{"compound": "HfPd3", "space_group": "R-3m", "system": "(0001) surface, 4.6 Å film", "method": "HSE06", "remark": "doubtful: it includes the strain energy of another functional's geometry", "surface energy [J/m2]": 1.66}
{"compound": "TiRhP", "space_group": "P-62m", "system": "(10-10) surface, 21.5 Å film", "method": "SevenNet-l3i5 (machine-learned potential)", "surface energy [J/m2]": 1.19}
{"compound": "rhombohedral CdCN2(11-20) slab", "space_group": "R-3m", "system": "film thickness 12.3 Å", "method": "sX-LDA", "remark": "doubtful: it includes the strain energy of another functional's geometry", "surface energy [J/m2]": 0.65}
{"compound": "TiAu2", "space_group": "I4/mmm", "system": "(101) surface, 15.8 Å film", "method": "SOGGA", "remark": "doubtful: it includes the strain energy of another functional's geometry", "surface energy [J/m2]": 2.27}